Calculated properties

crystal & symmetry & case & method & sphere-integrated magnetic moment of the topmost niobium atoms [μB] \\
\hline
Ca6NbO8 (1 1 1) & Fm-3m & outermost layer a half-occupied layer of Ca, subsurface O & r²SCAN & 0.01 \\